DFT-r2SCAN gives In3S4 (P3m1) an Allen-Dynes logarithmic average frequency ωln calculated with the r2SCAN functional of 18.0 meV, a defect-free London length λL with the r2SCAN functional of 68 nm, a r2SCAN superconducting coherence length in the clean limit of 1456 nm and a λep⟨(ħω)²⟩ with the r²SCAN functional of 202 meV².

DFT-r2SCAN gives LuNdF6 (Pmc21) a formation energy from the elements of -4.42 eV/atom.

r2SCAN+rVV10 predicts that the (001) surface of AuIn5Te8 (P-42m) has a valence band maximum below the vacuum level of 5.27 eV.

derived from AMSET without the carriers' screening of phonons (r2SCAN's bands fitted to HSE06's, with spin-orbit coupling), and from the phonons' Boltzmann equation (r2SCAN+rVV10) gives ScSiTe3 (R-3) (temperature: 300) a peak n-type ZT at 900 K with the lattice thermal conductivity scaled from 300 K of 0.99.

HSE06, on the structure from r2SCAN+U, of the electrons alone, at long wavelengths predicts that Cr16O23 (C2) has an index of refraction calculated with HSE06 of 2.572 and a HSE06 birefringence of 0.397.

phonons alone in r2SCAN, at 300 K gives Y4BS3 (I4/mmm) (spin-orbit: if heavy) a resistivity due to phonon scattering at room temperature, calculated with the r2SCAN functional and any correction for spin-orbit interaction of 26.13 μΩ·cm and an electron λ_mfp (300 K, r2SCAN, any SOC correction applied) of 10.8 nm.

r2SCAN+rVV10 gives elemental bismuth-II a density of 10.45 g/cm^3, an energy relative to competing phases of 67 meV atom⁻¹, an E_coh of 2.46 eV/atom and a total DOS at the Fermi energy of 0.51 per eV per atom. Experiment gives Bi (R-3m) a cohesive energy of 208 kJ/mol (enthalpy of atomization). Experiment gives Bi (rhombohedral, R-3m) a density of 9.8 g/cm³ (298 K).

DFT-r2SCAN predicts that MAX-phase GaTi2C (spin-orbit: if heavy) has a line resistivity at 8 nm linewidth and 300 K (square cross-section, r2SCAN with any spin-orbit coupling correction) of 19.3 μΩ·cm.